DFT results

Within rev-vdW-DF2, solid Ni(tmeda)(acac)2 (molecular crystal, space group Pc, 2 formula units per primitive cell) (remark: this method missed its lab check on differences between like compounds; this functional's sublimation energies depend on the pseudopotentials) is found to have a sublimation enthalpy at 298 K of 115.5 kJ/mol.